amorphous Ru₅₀Zr₅₀ with one Zr atom replaced by Hf (mean of the per-site values) was studied in RPBE on r2SCAN geometries (remark: not checked against measurements; a learned potential made the glass; only 1 site gave a value; sites were chosen for an easy hop of the host's atom), where its defect-pair binding energy with a neighbouring V_Zr (positive: attractive, negative: repulsive) equals -0.04 eV and its vacancy exchange barrier with a neighboring Zr vacancy equals 0.38 eV.
amorphous Ru₅₀Zr₅₀ with one Zr atom replaced by Y (mean of the per-site values) was studied in r2SCAN meta-GGA (remark: not checked against measurements; a learned potential made the glass; only 1 site gave a value; sites were chosen for an easy hop of the host's atom), where its defect-pair binding energy with a neighbouring V_Zr (positive: attractive, negative: repulsive) equals 0.35 eV.
Within RPBE on r2SCAN geometries, amorphous Zr₄₁Si₁₁N₄₈ with one Zr atom replaced by Pd (mean of the per-site values) (remark: not checked against measurements; a learned potential made the glass; some hops differ from the host atom's; some hops don't start from their lowest state; sites were chosen for an easy hop of the host's atom) is found to have a defect-pair binding energy with a neighbouring V_Zr (positive: attractive, negative: repulsive) of -0.75 eV.